First-principles data

Crystal	Space group	System	Theory	Result
Ge1 Sb2 Se4	-	two-dimensional crystal, under an in-plane biaxial strain of +4.8%	rev-vdW-DF2	strain energy per atom 29.46 meV atom⁻¹; average in-plane stress σ2D (+ tensile, − compressive) 4.714 N/m
rhombohedral Sb	R-3m	-3% biaxial strain in the (10-10) plane, other dimensions held	PBE	strain energy per atom 16.36 meV atom⁻¹; mean biaxial stress (tension positive) -2.979 GPa
As1 P1 Sn1 Zn1	I2₁2₁2₁, orthorhombic	+1.5% uniaxial deformation along [001], cell otherwise fixed	SevenNet-l3i5 (machine-learned potential)	strain energy per atom 1.423 meV atom⁻¹; σ (uniaxial, tension positive) 1.228 GPa
Ni2 Ru1 Si6	P3̄m1, trigonal	+0.8% biaxial strain parallel to (0001)	PET-OMat-S (machine-learned potential)	strain energy per atom 1.086 meV atom⁻¹; mean biaxial stress (tension positive) 1.636 GPa
Nb2 O8 Ta1 V1	P2/m, monoclinic	-1.5% biaxial (100) strain at constant perpendicular cell length	MACE-MPA-0 (machine-learned potential)	strain energy per atom 6.111 meV atom⁻¹; mean biaxial stress (tension positive) -5.473 GPa
ordered Si₀.₃₇₅Ge₀.₆₂₅	Cm, monoclinic	+1.5% biaxial (001) strain at constant perpendicular cell length	GFN1-xTB (tight binding)	strain energy per atom 5.416 meV atom⁻¹; mean biaxial stress (tension positive) 2.377 GPa
ordered Zr₀.₂₅Ti₀.₇₅O₂	P4̄m2, tetragonal	uniaxial strain ε = -3% along [001]	GFN1-xTB (tight binding)	strain energy per atom 1.979 meV atom⁻¹; σ (uniaxial, tension positive) -1.986 GPa
Bi1 Sb1 Se1 Te2	-	two-dimensional crystal, under an in-plane biaxial strain of +2%	PET-MAD-S 1.6 (machine-learned potential)	strain energy per atom 5.216 meV atom⁻¹; average in-plane stress σ2D (+ tensile, − compressive) 1.265 N/m
Al3 Ga1 Mg2 O8	Cm, monoclinic	uniaxial strain ε = +1.5% along [010]	MACE-MPA-0 (machine-learned potential)	strain energy per atom 0.898 meV atom⁻¹; σ (uniaxial, tension positive) 1.866 GPa
kesterite CZTS	-	uniaxial strain ε = +0.5% along [001]	PBEsol	strain energy per atom 0.064 meV atom⁻¹; σ (uniaxial, tension positive) 0.262 GPa
ordered Sc₀.₅In₀.₅N	P3m1, trigonal	-1% biaxial strain parallel to (0001)	revPBE+D3(BJ)-ATM	strain energy per atom 1.923 meV atom⁻¹; mean biaxial stress (tension positive) -2.137 GPa
Bi1 Sb1 Se2 Te1	-	two-dimensional crystal, under an in-plane biaxial strain of +3%	MACE-MPA-0 (machine-learned potential)	strain energy per atom 12.26 meV atom⁻¹; average in-plane stress σ2D (+ tensile, − compressive) 1.996 N/m
Mo1 Re1 Se4	-	two-dimensional crystal, uniaxially strained by +0.75% along a shortest lattice vector	PET-MAD-S 1.6 (machine-learned potential)	strain energy per atom 0.245 meV atom⁻¹; in-plane uniaxial stress (+ tensile, − compressive) 0.344 N/m
LiH	Fm-3m	-0.8% uniaxial strain along [111]	PBEsol+D3(BJ)	strain energy per atom 0.175 meV atom⁻¹; σ (uniaxial, tension positive) -0.894 GPa
B2 CoGa	-	+3% biaxial (110) strain at constant perpendicular cell length	SevenNet-0 (machine-learned potential)	strain energy per atom 24.49 meV atom⁻¹; mean biaxial stress (tension positive) 9.780 GPa
Al1 C2 Cd1 Ti4	P6̄m2, hexagonal	-1.6% biaxial strain parallel to (101̄0)	PET-OMAD-S (machine-learned potential)	strain energy per atom 6.012 meV atom⁻¹; mean biaxial stress (tension positive) -4.316 GPa